Calculated properties

clean (110) surface of In₀.₅Ga₀.₅As, etch step *GaBr2 + Br2(g) → *GaBr2-Br + Br (on 1 As), where Br is shared with In (Br2 splitting its Br-Br bond; once the site has reacted with 2 Br2), 1.46 nm² slab cell / r2SCAN+rVV10 (remark: not checked against measurements; a barrierless path may exist; a higher saddle may lie on the way; a lower path may exist; the alloy is an ordered stand-in; the reference surface relaxed to a lower form; the saddle covers only a later part of the step; the saddle covers only part of the step) / E_a,rev: 0.21 eV
zinc blende AlN with In on 12.5% of the cation sites and La on 12.5% of the cation sites, stress-free, one quasi-random Al36In6La6N48 cell / DFT-LDA (remark: not checked against measurements) / total energy relative to the wurtzite structure: 46.7 meV per formula unit
a-Al₂O₃ surface at a coverage of 7.2 OH/nm², band of the Al-O stretch of OH bonded to Al and Hf (one mode per cell) at the reacting site after the step O-H* + HfCl4 → O-HfCl3* + HCl, 1.1 nm² per periodic cell / GGA-PBEsol (remark: not checked against measurements; one small patch, and a learned potential made the glass; other bonds also changed, which the equation doesn't show; the product may have lower forms; rough, from few k-points) / integrated IR absorption intensity per cell, summed over both in-plane polarisations: 210 km/mol
(Li, Zr)-codoped GaN in the rocksalt structure (8.33% and 16.7% of cation sites, respectively), 0 GPa, Ga₃₆Zr₈Li₄N₄₈ quasirandom supercell, single configuration / r²SCAN (remark: the same calculation in HSE06 missed its lab check) / calculated VBM–CBM gap (counting any defect levels): 2.17 eV
protolytic equilibrium [Au(HSO₄)(H₂O)] ⇌ [Au(SO₄)(H₂O)]⁻ + H⁺ in aqueous medium, ligand, in any protonation state: sulfate / ωB97M-V/SMD//B3LYP-D4 with 12 explicit outer waters (remark: this method missed its lab check; the method's mean absolute error on like measurements is 1.6 log units; a species often fell apart among outer waters) / pK_a at 25 °C: -3.2 / standard reaction Gibbs energy at 25 °C: -18.2 kJ/mol
Si-H bond of SiH₂(SiH₃)-H, a cluster model of Si, cleaved in water by HF₂⁻ with NH₄⁺, microsolvated by 3 additional H2O, c(preassociated etchant) = 1 mol/L, associative path / r2SCAN-D4/SMD//B3LYP-D4 (remark: this method missed its lab check) / Gibbs free energy barrier at 25 °C (largest rise from the reactants or any preceding minimum): 69.7 kJ/mol / common logarithm of the transition-state theory (TST) rate per bond per second with 1 molar pre-associated etchant at 25 °C: 0.6
hydroxylated m-HfO₂(1̄11) with terminal and bridging OH coverages of 2.3 and 2.3 nm⁻², C atom (in C9H23HfN3; bonded to 3 H and N; one of 3 alike) of the adsorbed product of the step O-Hf(NEtMe)3* + O → O-Hf(NEtMe)2(NMeCHMe)* + OH (earlier: Hf(NEtMe)4 binds at O-H and loses NEtMe as HNEtMe), adsorbed at an areal density of 0.76/nm² / r2SCAN ΔSCF on r2SCAN+rVV10 geometries (remark: its lab check passed, but had no case like this; the product may have lower forms) / BE(C 1s) relative to E_vac of the surface prior to adsorption (single-line experimental calibration): 290.22 eV
AlMe2(OiPr) adsorbed on bare β-Ga2O3(010), coverage 0.73 per nm², reacted: split into AlC4H10O (on Ga and O) and CH3 (on Ga), 1 Al-C bond opened / HSE06-D3//r2SCAN+rVV10 (remark: not checked against measurements; counts from the monomer, though the vapour can be largely dimers; the surface is metastable, as it has a lower form; other products may be lower) / energy of reactive adsorption from the gas phase, negative for exothermic adsorption: -6.56 eV
pristine (0001) facet of β-phase Si₃N₄, C atom (in C2H5; bonded to 3 H and C) of reacted C2H6 (split into C2H5 (on Si) and H (on N)), adsorbed at an areal density of 0.67/nm² / PBEsol ΔSCF on r2SCAN+rVV10 geometries (remark: its lab check passed, but had no case like this; the surface is metastable, as it has a lower form; other products may be lower) / BE(C 1s) relative to E_vac of the surface prior to adsorption (single-line experimental calibration): 289.95 eV
amorphous In₂O₃ containing an O_i defect, site where the defect resides as a peroxide in charge state 0, first O coordinated by In (2.16, 2.22 Å), second O by In (2.11, 2.33, 2.53 Å), Fermi level at the conduction band minimum, relative to ½O₂ / HISS (remark: a learned potential made the glass; not checked against measurements, and a related check on crystals missed; one site in one model) / defect formation energy E^f[X^q] for q = -2: -1.55 eV
H₂SO₄-induced splitting of In(OH)₂(H₂O)-OIn(OH)₂(H₂O) (In₂O₃ model cluster) at its In–O bond under aqueous conditions, explicit solvation by 3 further H2O, 1 mol/L etchant with its constituents already together, a pathway other than the lowest identified, initiated by coordination of the new group to the metal / ωB97M-V/SMD//B3LYP-D4 (remark: this method missed its lab check; the metal has fewer neighbors than in many solids, so may react far more easily than its film; the metal may hold too few waters; ωB97M-V's barriers on metals are below measured ones; forms with a further bridge, which can be much lower, were left out) / Gibbs free energy barrier at 25 °C (largest rise from the reactants or any preceding minimum): 60.9 kJ/mol
Al(dmap)(CH₃)₂* → Al(CH₃)₂* + dmap* step on the aluminum-terminated Ni₂Al₃(101̄1) surface, dmap: 1-dimethylamino-2-propoxide / harmonic transition-state theory on RPBE//rev-vdW-DF2 (remark: the barrier may be too low, as DFT didn't follow the whole path; DFT didn't follow the whole path) / base-10 logarithm of the forward reaction rate constant in s⁻¹ at 200 °C: 7.9 / base-10 logarithm of the forward reaction rate constant in s⁻¹ at 300 °C: 8.7 / base-10 logarithm of the forward reaction rate constant in s⁻¹ at 400 °C: 9.3 / log10 of the reverse rate constant in s⁻¹ at 300 °C, per site at unit coverages: 5.4 / log10 of the reaction probability per gas-surface collision at 300 °C: -7.9
clean Ir(111), C atom (in C3NiO3; bonded to O and Ni) of the adsorbed product of the step Ni(CO)4 → Ni(CO)3* + CO*, adsorbed at an areal density of 0.98/nm² / RPBE ΔSCF on r2SCAN+rVV10 geometries (remark: not checked against measurements; the product may have lower forms) / C 1s CLS with the bare substrate's work function added, vs. gaseous Ni(CO)₄ (C site bonded to O and Ni): -2.66 eV
wurtzite CdSe (P6₃mc) with an Cl-for-Se substitution of 6.25%, 1.1×10²¹ per cm³, periodically arranged neutral impurities, cell dimensions from r2SCAN+rVV10 for the undoped crystal, no spin-orbit interaction / TASK on r2SCAN geometries (remark: not checked against measurements) / carrier group velocity at the Fermi surface divided by that of the pristine host band, corrected for the array's zone folding: 0.97 / Bloch character of the unfolded band at the Fermi energy: 89 % / projection of the band onto Cl atoms at the Fermi surface: 4.2 % / contribution of the replaced host atom to the band at the Fermi surface before doping: 3.0 %
gaseous Zn2(C7H14NS2)4 (C7H14NS2 has SMILES CCCCN(CC)C(=S)[S-]), from the crystal with space group Pbca, 4 formula units per primitive cell, an ordered model of a disordered crystal / rev-vdW-DF2 / net dipole moment: 0.41 D / average Zn-S bond distance: 2.380 Å
In-Ga-O in the amorphous phase (In:Ga at. ratio 2:1), O atom (of a hydroxyl; neighbours Ga at 1.91 Å (which has 5 O), In at 2.32 Å (6 O); H at 0.973 Å; 0.97 Å from the defect) at interstitial H (charge +1; as a hydroxyl; nearest metals Ga at 2.4 Å, In at 2.7 Å, Ga at 2.8 Å, Ga at 3.0 Å and In at 3.2 Å) / r2SCAN with a full core hole (remark: such values missed their lab check; a learned potential made the glass) / O K-edge absorption onset shift relative to the same atom without the defect: 1.42 eV / shift in the center of gravity of the O K-edge absorption relative to the same atom without the defect: 0.61 eV
w-ZnO with 4.17% Sn and 4.17% compensating vacancies on the cation sublattice, no applied stress, one quasirandom Zn₄₄Sn₂O₄₈ supercell, single-domain homogeneous reversal by way of the h-BN-type structure / GGA-PBEsol (remark: not checked against measurements) / barrier height for polarization switching: 71.8 meV per formula unit / energy offset of the reversed-polarization state from the starting state, without dopant migration: 1.8 meV per formula unit / spontaneous polarization P_s (half the switched charge along c): 75.0 μC/cm²
one Mn atom on free-standing pristine graphene sheet under 2% biaxial tension, adsorption minimum, periodically repeated 72-atom sheet / r2SCAN+rVV10 / E_vac − E_F on the atom's side: 3.77 eV
Cl at the symmetric (101̄3)[12̄10] tilt GB in Ru (hcp), occupying Ru lattice sites, 1.5 solutes per nm² / r²SCAN / shortest chlorine-ruthenium distance: 2.35 Å / Bader charge of the Cl solute: -0.53 e / Δδ_n (normal expansion, relative to clean GB): 0.01 Å
tantalum hemicarbide (space group P3̄m1), solute Fe atoms, rich limits from the elemental reference phases or the onset of spontaneous vacancy formation, neglecting secondary compound phases / PBEsol on r2SCAN geometries (remark: not checked against measurements) / equilibrium E_a for interstitial diffusion from the ground-state site, Ta-rich: 4.40 eV / equilibrium E_a for interstitial diffusion from the ground-state site, C-rich: 5.40 eV
reactant complex of the gas-phase protolysis Cu(P(CH3)3)Cp + HCOOH → Cu(P(CH3)3)(HCOO) + CpH, spin multiplicity 1 / ωB97X-D3(BJ) / distance between the Cu and C atoms whose bond is broken in the reaction: 2.21 Å / Mayer bond order (MBO) of the Cu–C bond cleaved during the reaction: 1.35 / distance between the H and O atoms whose bond is broken in the reaction: 0.98 Å / Mayer bond order (MBO) of the H–O bond cleaved during the reaction: 0.88 / copper–oxygen distance for the bond that the reaction forms: 3.53 Å / Mayer bond order (MBO) of the Cu–O bond created during the reaction: 0.00
RhAl (space group Pm-3m), Mg migration by the vacancy mechanism, on Al's site, paired with a vacancy of Al / r²SCAN (remark: this method missed its lab check) / activation energy of diffusion at a fixed vacancy concentration: 2.29 eV
adsorbed Si₂Cl₆ on Si–Ti-terminated C54-TiSi₂(131) (lattice constants ordered a < b < c) / detailed balance with unit sticking on rev-vdW-DF2 (remark: this method missed its lab check on binding energies) / base-10 logarithm of the desorption rate constant in s⁻¹ at 200 °C: 5.4 / base-10 logarithm of the desorption rate constant in s⁻¹ at 300 °C: 7.4 / base-10 logarithm of the desorption rate constant in s⁻¹ at 400 °C: 8.7
alpha-AlF₃ (011̄2), 6-fold coordinated site, ligand transfer F* + Si(CH3)3(NMe2) → NMe2* + SiF(CH3)3, which hands NMe2 to a top Al atom (originally bonded to 6 F), 1.92 nm² slab cell / r2SCAN+rVV10 / ZPE correction to the activation energy from the adsorbed state: -0.03 eV / zero-point contribution to the energy of the transition state above the separated reactants: -0.02 eV / zero-point vibrational energy correction to the adsorption energy before reaction: 0.01 eV / reaction ZPE change, ΔZPE_rxn (separated products minus separated reactants): -0.01 eV
Si_C near the interface of 4H-SiC(112̄0) capped with nitrided SiO₂, in 4H-SiC, 5.3 Å from interface 2, site coordinated by 4 Si / TASK (remark: one site in one model; shallow levels aren't counted) / stable charge state at the VBM of 4H-SiC: 1 e / equilibrium charge state at E_F = E_C in 4H-SiC: 0.00 e
amorphous In-Ga-Zn oxide (In:Ga:Zn = 4:2:3), O atom (bonded to 2 In and 2 Zn; 3.92 Å from the defect) at interstitial H (charge -1; as H on metal; nearest metals Zn at 1.6 Å, In at 2.0 Å, Zn at 2.7 Å, Zn at 2.8 Å and Zn at 3.1 Å) / r²SCAN (remark: not checked against measurements; a learned potential made the glass; usually not the lowest form at this charge; includes a lasting rearrangement of the glass; without the cell's charged background, about 0.2 eV higher per unit of positive charge; with the core hole its sign may differ) / initial-state chemical shift of the O 1s binding energy from its mean in the defect-free film: 0.22 eV / initial-state O 1s core-level shift (CLS) from the same atom's binding energy in the pristine structure: -0.11 eV
self-trapped holes (a peroxide at charge +2) in amorphous Ga-Zn oxide (Ga:Zn = 1:5) / DD-PBE0 (remark: a learned potential made the glass; not checked against measurements, and a related check on crystals missed) / σ[ε(+2/0)] across sites at the VBM: 0.21 eV / σ[ε(+2/0) − E_v] across sites at the VBM: 0.22 eV
protolytic elimination of HF from NbF₄I + HI to form NbF₃I₂ in the gas phase / ωB97X-D3(BJ) / activation entropy ΔS‡ at 298 K and 1 bar for the singlet pathway from isolated reactants: -153.1 J/(mol K) / ΔZPVE from the separated reactants to the singlet TS: -0.4 kJ/mol
bare Ge(100) in the p(2×2) buckled-dimer reconstruction, surface Ge atom (bonded to 2 Ge, and to Mo of the adsorbate; 0.1 Å below the adsorbate-free surface's top heavy atom) beside the adsorbed product of the step MoO2Cl* → MoO2* + Cl* (earlier: MoO2Cl2 dissociates at its bond to Cl), adsorbed at an areal density of 0.78/nm² / r2SCAN+rVV10 (remark: the product may have lower forms) / minimum Ge–Ge bond length: 2.47 Å / longest Ge–Ge bond length: 2.49 Å / distance from surface Ge to the bonded Mo atom of the adsorbate: 2.43 Å
gallium nitride, complex of a Li interstitial and a Mn atom occupying a Ga lattice site, charge +1, spin 2, about C1 symmetry, nucleus: Ga with 4 N at 1.93 to 1.99 Å, 3.06 Å from the atom with the most spin / HSE (remark: the isotropic part lacks core polarization) / gallium-69 hyperfine parameter along the principal axis of weakest coupling: 13.9 MHz / intermediate-magnitude principal value of the ⁶⁹Ga hyperfine tensor: 14.4 MHz / principal value of A(⁶⁹Ga) with the greatest magnitude: 17.4 MHz
monoclinic zirconia, complex of a Sr atom occupying a Zr lattice site and a C atom occupying an O lattice site, q = -1, S = 1/2, 3-fold coordinated O site with a mean Zr–O distance of 2.09 Å, approximate C1 symmetry / DD-PBE0 on HSE06 geometries / net spin magnetization summed over all C sites: 0.69 electrons / net spin magnetization summed over all O sites: 0.22 electrons / net spin magnetization summed over all Sr sites: 0.00 electrons / net spin magnetization summed over all Zr sites: 0.09 electrons
fragmentation CH₂NH(a) → CH₂(a) + NH(a) on (210)-oriented HfSi with silicon termination (axis convention b < c < a) / r2SCAN+rVV10//rev-vdW-DF2 (remark: not checked against measurements) / reaction energy with each species adsorbed separately: -1.19 eV